[DD-PBE0 on HSE06 geometries] wurtzite GaN [P63mc], N on Ga's site, charge -1, spin 1/2, about Cs symmetry, nucleus: Ga with 4 N at 1.85 to 1.97 Å, 3.65 Å from the atom with the most spin, mean of 2 alike (remark: the isotropic part lacks core polarization): Fermi contact term for ⁶⁹Ga = -9.57 MHz, ⁶⁹Ga anisotropic hyperfine parameter b (A∥ = a + 2b) = -0.41 MHz